Computed values

CoAgAl2 [P4/mmm], V_Co^0 defect, relative to the pure elements, supercell of 32 atoms / SevenNet-l3i5 (machine-learned potential) / defect formation enthalpy ΔHf 1.15 eV